Simulation summary

* C2/c SrGeO3(11-1) on P4/ncc Sr3SiO5(100): r2SCAN+rVV10 with HSE06 band edges valence band offset (SrGeO3 relative to Sr3SiO5) -1.38 eV, conduction band offset (SrGeO3 relative to Sr3SiO5) -1.72 eV
* P-4m2 AlInP2(100) [zincblende (110)] on I-42d CuInS2(110): HSE06 (remark: not checked against measurements) valence band offset (AlInP2 relative to CuInS2) 0.11 eV, conduction band offset (AlInP2 relative to CuInS2) 1.10 eV